Compound, Symmetry, System, Theory, Remark, Result
monoclinic HfTiTe4, P2/m, 1.5 GPa, r²SCAN+D3(BJ), -, longest distance from Ti to its first shell of neighbours 2.784 Å; change in volume -4.467 %
Au2Si, Cmc21, -, TM, -, density of states within about 0.2 eV of the Fermi level 0.142 states/eV per atom; energy relative to the Fm-3m structure 2.75 meV/atom
orthorhombic TiW2C2, Immm, -, HSE12s+SOC, -, density of states within about 0.2 eV of the Fermi level 0.345 states/eV per atom
RuTiAl, I4mm, -, TM, -, volume 15 Å³/atom
orthorhombic BeHgZnSe3, Imm2, -, DFT (PBEsol), doubtful, mean electronic relative permittivity 8.760; mean lattice thermal conductivity at 300 K 2.480 W/(m K); mean lattice thermal conductivity at 300 K with a single isotope of each element 2.534 W/(m K); long-wavelength refractive index (mean over directions) 2.960
tetragonal InGa2Sb3, I-4m2, 3 GPa, DFT (r2SCAN), without LO-TO splitting, top optical phonon 228 cm-1
CaMgSn2O6, R3, -, LDA (VWN), doubtful, hole mass (harmonic mean over directions) 2.986 m_e
orthorhombic FePt3B2, Fmm2, using the FeNi3B2 cell parameters, optB88-vdW, -, density of states within about 0.2 eV of the Fermi level 0.510 states/eV per atom; spin polarisation near the Fermi level 5.21 %; largest spin moment on one atom 0.718 μB
trigonal Ba5Sb4O15, P-3m1, -, r²SCAN+D3(BJ), -, hole mass (harmonic mean over directions) 1.452 m_e
trigonal SnPt3S8, P-3m1, -, rVV10, -, volume 20 Å³/atom
rhombohedral Mo2Ru4IrAl, R-3m, -, MACE-MPA-0 (machine-learned potential), -, lowest optical phonon at the zone centre (negative if imaginary) 96.55 cm⁻¹
tetragonal Cd2GeSiAs4, I-4, -, DFT-LDA, -, lowest optical phonon at the zone centre (negative if imaginary) 45.81 cm⁻¹
trigonal TiSn3C4, P3m1, -, PET-OMAD-S (machine-learned potential), -, energy of formation 0.6 eV/atom
Al2BAs3, Imm2, -, DFT (PBEsol), -, calculated band gap 0.6 eV
trigonal Sc2Tl2SSe3, P3m1, -, DFT-LDA, -, energy of formation -1.3 eV/atom
hexagonal Zr6PtSi2, P-62m, -, rev-vdW-DF2, -, volume 20 Å³/atom